Sr$_{6}$La$_{2}$Al$_{5}$Ta$_{3}$O$_{24}$ (space group R$\bar{3}$m) by HSE06 hybrid DFT → formation energy -3.23 eV/atom
Co4RuAl (space group C2/m) by r2SCAN meta-GGA → formation energy 0.08 eV/atom
Sc$_{6}$Ni$_{5}$Ru(010) slab (space group Cmmm) by r2SCAN meta-GGA (remark: on (010)) → barrier to splitting gaseous H2S in r2SCAN 0.00 eV
Mn4Co11Ge5 (space group R-3m) by r2SCAN meta-GGA → formation energy -0.23 eV/atom
AgHg$_{2}$BS$_{4}$ (space group I$\bar{4}$) by HSE06 hybrid DFT → calculated band gap 1.31 eV
Li2BaSb2 (space group I4/mmm) by r2SCAN+rVV10 → calculated least direct gap 0.62 eV
gamma-TeO2 (space group P212121), interstitial Sc by r2SCAN, against HSE06's band edges → defect's deepest level, from the nearer band edge 1.91 eV
Ga8Cu4Dy (space group I4/mmm, #139) by r2SCAN meta-GGA → shear modulus 38 GPa, Young's modulus 101 GPa